Computed values

Formula & Symmetry & System & Functional & Remark & Formation energy [eV/atom] & lab value \\
\hline
Ag$_{3}$TeSe$_{3}$F & R3m & - & SevenNet-0 (machine-learned potential) & - & -0.35 & - \\
YLu5Al2N2 & I4/mmm & - & MACE-MPA-0 (machine-learned potential) & - & -0.99 & - \\
PbZnTe$_{2}$ & R3m & nanosheet, 1 layer thick & N12 & doubtful: it includes the strain energy of another functional's geometry & -0.21 & - \\
TiCr$_{5}$Si$_{2}$ & P-4m2 & - & MS1 & doubtful: it includes the strain energy of another functional's geometry & -0.13 & - \\
Ti$_{4}$AlN$_{3}$ MAX phase & - & - & HSE06 hybrid DFT & - & -1.58 & - \\
LaIr$_{2}$Ga$_{2}$ & P4/nmm & - & DFT (PBEsol) & - & -0.69 & - \\
La$_{6}$IrSn$_{2}$ & P-62m & - & vdW-DF-cx & doubtful: it includes the strain energy of another functional's geometry & -0.58 & - \\
PtCu & I4$_{1}$/amd & - & DFT (PBEsol) & - & -0.08 & - \\
Ir$_{3}$PtCu$_{4}$ & C2/m & - & HSE06 hybrid DFT & - & 0.19 & - \\
SrSiO3 & P-1 & - & r2SCAN meta-GGA & - & -3.26 & SrSiO3 (C2/c): formation enthalpy = -1601 kJ/mol (298 K) \\
Ba$_{2}$PtPd & P2$_{1}$/m & - & PET-OMat-S (machine-learned potential) & - & -0.62 & - \\
BaPtZn & P6$_{3}$/mmc & - & PET-MAD-S 1.6 (machine-learned potential) & - & -0.76 & - \\